Within hybrid DFT (HSE06), interstitial C in 4H-SiC (P63mc) (4H polytype, charge +1, spin 1/2, about C1 symmetry, nucleus: Si with 4 C at 1.83 to 1.88 Å, 2.58 Å from the atom with the most spin, mean of 2 alike) (remark: the isotropic part lacks core polarization) is found to have a ²⁹Si isotropic hf coupling (A_xx + A_yy + A_zz)/3 of -66.6 MHz and an anisotropic HF interaction constant b for ²⁹Si (defined by A∥ = a + 2b) of -6.66 MHz.
Within r2SCAN on HSE06 geometries, interstitial Hf in diamond cubic Si (Fd-3m) (charge 0, spin 1, about C3v symmetry, nucleus: Si with 4 Si at 2.34 to 2.46 Å and 1 Hf at 2.77 Å, 2.77 Å from the atom with the most spin, mean of 3 alike) (remark: the ground state is unsure; sensitive to the k-mesh; the isotropic part lacks core polarization) is found to have a ²⁹Si isotropic hf coupling (A_xx + A_yy + A_zz)/3 of -4.94 MHz and an anisotropic HF interaction constant b for ²⁹Si (defined by A∥ = a + 2b) of -5.93 MHz.
Within r2SCAN on HSE06 geometries, substitutional Zr on the Si site (ZrSi) in β-Si3N4 (P63/m) (charge -1, spin 1/2, about Cs symmetry, nucleus: Si with 4 N at 1.73 to 1.74 Å, 4.59 Å from the atom with the most spin) (remark: the isotropic part lacks core polarization) is found to have a ²⁹Si isotropic hf coupling (A_xx + A_yy + A_zz)/3 of -59.3 MHz and an anisotropic HF interaction constant b for ²⁹Si (defined by A∥ = a + 2b) of -3.16 MHz.
Si on Hf's site in HfSiO4 (I41/amd) (charge +2, spin 1, about C1 symmetry, nucleus: Si with 5 O at 1.70 to 1.91 Å and 1 Si at 2.52 Å, part of the defect, 2.68 Å from the atom with the most spin) was studied in DD-PBE0 on HSE06 geometries (remark: a lower, rearranged state exists; the isotropic part lacks core polarization), where its ²⁹Si isotropic hf coupling (A_xx + A_yy + A_zz)/3 equals 0.58 MHz and its anisotropic HF interaction constant b for ²⁹Si (defined by A∥ = a + 2b) equals -0.27 MHz.
Within DD-PBE0 on HSE06 geometries, an interstitial H atom complexed with substitutional C on the Si site (H_i–C_Si) in low quartz (SiO2) (charge 0, spin 1/2, about C1 symmetry, nucleus: Si with 4 O at 1.60 to 1.65 Å, 2.67 Å from the atom with the most spin) (remark: this charge is never the stable one; the isotropic part lacks core polarization) is found to have a ²⁹Si isotropic hf coupling (A_xx + A_yy + A_zz)/3 of -14.0 MHz and an anisotropic HF interaction constant b for ²⁹Si (defined by A∥ = a + 2b) of -1.83 MHz.
A N vacancy (VN) in sinoite (Si2N2O) (charge +2, spin 1/2, about C1 symmetry, nucleus: Si with 1 O at 1.67 Å and 3 N at 1.71 to 1.72 Å, 5.17 Å from the atom with the most spin) was studied in DD-PBE0 on HSE06 geometries (remark: this charge is never the stable one; the isotropic part lacks core polarization), where its ²⁹Si isotropic hf coupling (A_xx + A_yy + A_zz)/3 equals -9.74 MHz and its anisotropic HF interaction constant b for ²⁹Si (defined by A∥ = a + 2b) equals -1.24 MHz.